Formula & Space group & Case & Theory & Remark & Result \\
\hline
cubic WCoSi (tungsten cobalt silicide) & F$\bar{4}$3m & - & DFT-LDA & - & density of states N(E) averaged over approximately E$_{F}$ ± 0.2 eV 1.357 states/eV per atom; average band velocity magnitude at E$_{F}$ 2.299 10⁵ m/s \\
cubic intermetallic LaIn$_{3}$ & Pm$\bar{3}$m & - & DFT (PBEsol) & doubtful & density of states N(E) averaged over approximately E$_{F}$ ± 0.2 eV 0.601 states/eV per atom; average band velocity magnitude at E$_{F}$ 4.616 10⁵ m/s \\
tetragonal intermetallic TaTcIrIn & P4$_{2}$/mmc & - & LAK & - & density of states N(E) averaged over approximately E$_{F}$ ± 0.2 eV 0.093 states/eV per atom \\
orthorhombic Ca$_{3}$YTe$_{4}$ (calcium yttrium telluride) & Cmmm & - & rMS-RPBEl & - & density of states N(E) averaged over approximately E$_{F}$ ± 0.2 eV 0.307 states/eV per atom \\
AgHgCdSiS4 & I-4 & - & r2SCAN meta-GGA & - & density of states N(E) averaged over approximately E$_{F}$ ± 0.2 eV 0.562 states/eV per atom \\
tetragonal intermetallic Zr$_{5}$Ru$_{4}$Co & P4/mmm & at 12 gigapascals & MS0 & doubtful & density of states N(E) averaged over approximately E$_{F}$ ± 0.2 eV 0.366 states/eV per atom \\
orthorhombic Ta$_{3}$B$_{4}$ (tantalum boride) & Immm & under biaxial strain of +2.4% in the (001) plane, other dimensions fixed & DFT (PBEsol) & - & density of states N(E) averaged over approximately E$_{F}$ ± 0.2 eV 0.284 states/eV per atom; strain energy E$_{s}$ 24.80 meV/atom; avg. in-plane stress (+ = tension) 16.09 GPa \\
rhombohedral TiV$_{2}$NiSi$_{2}$ (titanium vanadium nickel silicide) & R$\bar{3}$m & biaxially strained by -4.5% in the (0001) plane & rev-vdW-DF2 & doubtful: the average over energy may be far from the value at the Fermi level itself, and can even change the other way & density of states N(E) averaged over approximately E$_{F}$ ± 0.2 eV 1.022 states/eV per atom \\